First-principles data

| Formula | Symmetry | Method | Remark | Bulk modulus [GPa] | measured |
|---|---|---|---|---|---|
| CoPtCuAl3 | Cmmm | PET-OMat-S (machine-learned potential) | - | 153 | - |
| CrNi2Al3 | P4/mmm | PET-OMat-S (machine-learned potential) | not the ground state | 145 | - |
| ordered LaSe0.8S0.2 | I4/mmm | PET-OMAD-S (machine-learned potential) | - | 80 | - |
| Zr6CO2 | P-31m | DFT (PBEsol) | - | 171 | - |
| Co2AgCu | Cm | EAM (force field) | - | 135 | - |
| Au2Bi3 | P63/mmc | DFT (PBEsol) | - | 81 | - |
| Bi6O8Se | R-3 | MACE-MPA-0 (machine-learned potential) | - | 26 | - |
| KB2SbO6 | R-3 | r2SCAN meta-GGA | - | 66 | - |
| KUCuTe3 | Cmcm | MACE-MPA-0 (machine-learned potential) | - | 22 | - |
| alpha-NbO2 | I41/a | HSE06 hybrid DFT | - | 243 | bulk modulus 235 GPa |
| Cu3PSe4 | Pmn21 | DFT (PBEsol) | - | 75 | - |
| MgAu2SiS2Se2 | C2 | DFT (PBEsol) | - | 30 | - |
| HfScZn4 | P63mc | DFT (PBEsol) | - | 108 | - |
| ZnPo | P63mc | PET-MAD-S 1.6 (machine-learned potential) | - | 42 | - |
| TiCo2Ge | P42/mmc | DFT (PBEsol) | - | 192 | - |
| WCo2Ni | P4/mmm | r2SCAN meta-GGA | - | 292 | - |
| Ba2SrAl2As4 | C2/m | PET-MAD-S 1.6 (machine-learned potential) | - | 38 | - |
| PtAuO2 | P2/m | vdW-DF2 | - | 71 | - |
| In4Al2P3As3 | P3m1 | GAM | - | 55 | - |
| BaTa4O6 | P4/mmm | DFT (PBEsol) | - | 221 | - |
| CrGa3 | I4/mmm | DFT (PBEsol) | not the ground state | 109 | - |
| Fe2Mn | Cmcm | MEAM (force field) | - | 152 | - |
| Fe2CoGe | P4/mmm | r2SCAN meta-GGA | doubtful | 143 | - |
| V2MoIr9 | P4/mmm | DFT (PBEsol) | - | 359 | - |